Simulation summary

bare InN(10-10), reaction N2H4(g) → NH2* + NH2* (dissociative adsorption; NH2 goes to the N atom and NH2 to the In atom) at two bonded surface atoms (bare In and bare N), 1.61 nm² simulation cell by transition-state theory on RPBE//r2SCAN+rVV10 (remark: r2SCAN+rVV10 missed its lab check on barriers; a higher saddle may lie on the way) → log rate (base 10, s⁻¹ per free site) with the gas at 1 Torr as the initial state, at 550 °C -6.8, log rate (base 10, s⁻¹ per free site) with the gas at 1 Torr as the initial state, at 700 °C -5.0, log₁₀ of the first-order rate constant for reaction from the adsorbed state, in s⁻¹, at 400 °C -4.5, log₁₀ of the first-order rate constant for reaction from the adsorbed state, in s⁻¹, at 550 °C -0.6, log₁₀ of the first-order rate constant for reaction from the adsorbed state, in s⁻¹, at 700 °C 2.0
Hf–O bond cleavage in Hf(OH)2F-OHf(OH)3 (a cluster model of HfO2) by H2O2 in aqueous solution with the reagent's O–O bond left intact, 3 extra explicit H2O, [etchant] = 1 M, incoming ligand coordinates to the metal first by r2SCAN-D4/SMD//B3LYP-D4 (remark: this method missed its lab check; includes the metal's uptake of water; the metal may hold too few waters; forms with a further bridge, which can be much lower, were left out) → relative Gibbs energy of IM3 (bond unbroken, new non-aqua ligand on the metal center, separated reactants = 0, 25 °C) -134.1 kJ/mol, Gibbs free energy of the fourth transition state (Hf-O bond cleavage) relative to the separated reactants at 25 °C -77.5 kJ/mol, Gibbs energy ΔG of the post-reactive complex relative to the reactants at infinite separation (25 °C) -97.1 kJ/mol
Ru(0001), with a quarter layer of O in hcp hollows (2×2), band of the bend of CH bonded to two C and Pt (mixed with the C-C stretch of CH bonded to two C and Pt; the highest in wavenumber of 7 such; one mode per cell) at the reacting site after the step Pt(MeCp)Me3 → Pt(MeCp)Me2* + Me*, 1.0 nm² cell by r2SCAN+rVV10 (remark: such values missed their lab check in r2SCAN+rVV10; the product may have lower forms) → harmonic frequency ω 1409 cm-1, ω_harm (D in place of H) 1322 cm-1
near-interfacial nitrogen vacancy in the HfO2/GaN(0001) system, 4.1 Å deep in GaN from interface 1, the Ga-polar (0001) face of GaN in contact with HfO2, 4-fold Ga coordinated by HSE06 (remark: one site in one model) → spin-only total magnetic moment of the supercell, charge state +1 0.00 Bohr magnetons, shortest Ga-Ga distance across the vacancy in charge state +1 3.17 angstrom
ZrO2(-111) (monoclinic, clean surface), N atom (bonded to 3 Si, and to Zr of the surface) of intact adsorbed trisilylamine, adsorbate coverage of 0.75 per nm² by PBEsol ΔSCF on r2SCAN+rVV10 geometries (remark: not checked against measurements; at best metastable, as a reacted form is lower) → ΔBE(N 1s) vs. gas-phase SiH3(NSi2H6) (reference N bonded to 3 Si) -1.45 eV
a 4-atom Mg cluster on Ti(0001), unreacted with the surface by PBEsol (remark: the same calculation in r2SCAN+rVV10 missed its lab check; a larger cell may hold a lower, longer shape; the program warned about an electronic state; the slab's magnetism may be an artefact; the heaped form may be barely stable, or a saddle) → energy change on going from the flat-lying to the heaped or upright form 1.43 eV
iridium(IV) oxide in P42/mnm, No. 136, Be_i defect by r²SCAN → Be Bader charge 1.75 e, μ(Be) 0 Bohr magnetons, V_rel 7.0 Å³, nearest Be–O separation 1.64 angstrom
zinc-blende ZnS, Au_Zn defect, total magnetization (μB): 2 for q = +1, 1 for q = 0 by HSE06 → (+/0) CTL above the VBM 0.23 eV, (+/0) CTL below the CBM 3.14 eV